{"compound": "MgNi2Cu3", "space_group": "R-3m", "method": "BEEF-vdW", "theoretical band gap [eV]": 0.0}
{"compound": "UOs3B2", "space_group": "P6/mmm, hexagonal", "system": "iridium dopant on an osmium site, 11.1% Ir doping", "method": "DFT (PBEsol)", "density of states within about 0.4 eV of the Fermi level [states/eV per atom]": 0.773, "spin polarisation near the Fermi level [%]": 27.73, "net spin moment of the cell [μB]": 3.526, "largest spin moment on one atom [μB]": 1.206}
{"compound": "LaSn", "system": "slab cut parallel to the (001) plane, thickness t ≈ 13 Å", "method": "r2SCAN meta-GGA", "work function [eV]": 3.0}
{"compound": "MgMnSi", "space_group": "P4/nmm, tetragonal", "system": "(1 0 0)-oriented surface, 3.8 Å slab", "method": "HSEsol", "remark": "doubtful: it includes the strain energy of another functional's geometry", "surface energy [J/m²]": 1.3}
{"compound": "Pt7ZnSi2", "space_group": "I4/mmm, tetragonal", "system": "silver dopant on a platinum site (11-fold site), site fraction 1/21", "method": "r2SCAN meta-GGA", "density of states within about 0.4 eV of the Fermi level [states/eV per atom]": 0.354}
{"compound": "Ag3BiTe4", "space_group": "C2/m, monoclinic", "system": "phosphorus dopant on a tellurium site (next to 4 Ag and 2 Bi), site fraction 1/12", "method": "HSE06 hybrid DFT", "remark": "doubtful: it includes the strain energy of another functional's geometry", "substitution energy [eV]": 1.4}
{"compound": "SrAlSi2", "space_group": "P-3m1, trigonal", "method": "DFT (PBEsol)", "density of states within about 0.4 eV of the Fermi level [states/eV per atom]": 0.221}
{"compound": "MgFeF4", "space_group": "C2/c", "system": "(001) surface, 3.6 Å film", "method": "r2SCAN meta-GGA", "surface energy [J/m²]": 0.6}
{"compound": "ordered YAs0.2Sb0.8", "space_group": "I4/mmm, tetragonal", "method": "DFT (PBEsol)", "lowest optical phonon at the zone centre (negative if imaginary) [cm⁻¹]": 38.17}
{"compound": "Ca5Ge3H", "space_group": "Fmmm, orthorhombic", "system": "silicon dopant on a germanium site (9-fold site), site fraction 1/12", "method": "r²SCAN+SOC", "remark": "doubtful: it includes the strain energy of another functional's geometry", "substitution energy [eV]": 0.4}
{"compound": "InSb3SeTe5", "space_group": "R3m, rhombohedral", "system": "gallium dopant on an indium site, site fraction 1/4", "method": "r²SCAN+D3(BJ)", "density of states within about 0.4 eV of the Fermi level [states/eV per atom]": 0.151}
{"compound": "ordered Cd0.25Hg0.375Zn0.375Te", "space_group": "P-4, tetragonal", "system": "gallium dopant on a zinc site (site 2 of 2), site fraction 1/6", "method": "HSE06 hybrid DFT", "remark": "doubtful: it includes the strain energy of another functional's geometry", "substitution energy [eV]": 1.3}
{"compound": "Ti2Rh", "space_group": "I4/mmm, tetragonal", "system": "tin dopant on a titanium site, site fraction 1/18", "method": "r2SCAN meta-GGA", "density of states within about 0.4 eV of the Fermi level [states/eV per atom]": 0.619}
{"compound": "PdAgO2", "space_group": "C2/m, monoclinic", "method": "DFT (PBEsol)", "theoretical smallest direct gap [eV]": 0.403}
{"compound": "LaY2ScIn4", "space_group": "R-3m", "system": "neutral In-on-Y antisite, 32-atom cell, from the pure elements", "method": "HSE06 hybrid DFT", "remark": "doubtful: it includes the strain energy of another functional's geometry", "defect formation energy [eV]": 0.5}
{"compound": "ScHfTi2Sb2", "space_group": "I4mm, tetragonal", "system": "(1 0 0)-oriented surface, 5.9 Å slab", "method": "HSE06 hybrid DFT", "work function [eV]": 3.8}
{"compound": "GaAlBN3", "space_group": "Cmc21, orthorhombic", "system": "neutral boron self-interstitial, simulation box of 24 atoms", "method": "r²SCAN+D3(BJ)-ATM", "net spin moment of the cell [μB]": 1, "largest spin moment on one atom [μB]": 0.122}
{"compound": "Co5Pd", "space_group": "P-3m1", "system": "(10-10) surface, 8.8 Å film", "method": "optPBE-vdW", "work function [eV]": 4.8}
{"compound": "La6Ru2Zn", "space_group": "C2/m, monoclinic", "system": "(0 1 0)-oriented surface, 5.2 Å slab", "method": "DFT (PBEsol)", "work function [eV]": 2.7}
{"compound": "CaAgGe2", "space_group": "Pnma, orthorhombic", "system": "hafnium dopant on a calcium site, site fraction 1/8", "method": "GAM", "density of states within about 0.4 eV of the Fermi level [states/eV per atom]": 0.280}
{"compound": "TlAsTe2", "space_group": "R3m", "system": "neutral Cu interstitial, 28-atom cell", "method": "r2SCAN meta-GGA", "largest shift of a host atom [Å]": 0.747}
{"compound": "Ca3V2O8", "space_group": "C2/m, monoclinic", "system": "tungsten dopant on a vanadium site, site fraction 1/8", "method": "r2SCAN meta-GGA", "remark": "doubtful", "substitution energy [eV]": 2.4}
{"compound": "Si7Ge2Sn5", "space_group": "Cm, monoclinic", "system": "neutral missing silicon atom (site 1 of 7), simulation box of 42 atoms", "method": "DFT-LDA", "remark": "doubtful", "net spin moment of the cell [μB]": 0.259, "largest spin moment on one atom [μB]": 0.049}
{"compound": "BiGaO3", "space_group": "Pmc21, orthorhombic", "system": "(0 1 0)-oriented surface, 17.6 Å slab", "method": "r²SCAN+rVV10", "theoretical smallest direct gap [eV]": 2.257}
{"compound": "NiSiP2", "space_group": "P-4m2, tetragonal", "system": "neutral missing silicon atom, 32-atom cell, μi = μi(pure element)", "method": "DFT (PBEsol)", "defect formation energy [eV]": 2.7}
{"compound": "SrAgGe3", "space_group": "I4mm, tetragonal", "system": "(1 0 0)-oriented surface, 9.1 Å slab", "method": "r2SCAN meta-GGA", "mean distance to the nearest neighbour [Å]": 2.728, "distance between the film's outermost nuclei [Å]": 7.111, "shortest distance between two atoms [Å]": 2.548}
{"compound": "BaLaNO", "space_group": "Pca21", "system": "(010) surface, 8.6 Å film", "method": "HISS", "theoretical band gap [eV]": 1.5}
{"compound": "MoNiB2", "space_group": "P21/m, monoclinic", "system": "(0 1 0)-oriented surface, 4.5 Å slab", "method": "MACE-MPA-0 (machine-learned potential)", "surface energy [J/m²]": 3.0}
{"compound": "PdAuIn2", "space_group": "P4/mmm, tetragonal", "system": "platinum dopant on a palladium site, site fraction 1/8", "method": "HSE06 hybrid DFT", "substitution energy [eV]": 0.3}
{"compound": "WPt2", "space_group": "Immm", "system": "Al substituting for Pt, 1 in 18", "method": "HSE06 hybrid DFT", "density of states within about 0.4 eV of the Fermi level [states/eV per atom]": 0.415}
{"compound": "Mg8Ag2In", "space_group": "Imm2", "system": "(010) surface, 21.3 Å film", "method": "WC", "remark": "doubtful: it includes the strain energy of another functional's geometry", "surface energy [J/m²]": 0.8}
{"compound": "In3Ga3P2Sb3As", "space_group": "P1", "method": "DFT (PBEsol)", "energy of mixing from In3Ga3P2Sb4 and In3Ga3P2As4 in the C222 structure [meV/atom]": 6.181}